Computed values

Task: estimate the r2SCAN result for Y$_3$RuIn$_3$Ge$_2$ (P$\bar{6}$2m).
Answer: ρλ figure of merit along the worst transport axis 61.3 ×10⁻¹⁶ Ω m²

Task: estimate the r2SCAN result for Hf2TiNiPd3As4 (Pm).
Answer: ρλ figure of merit along the worst transport axis 239 ×10⁻¹⁶ Ω m²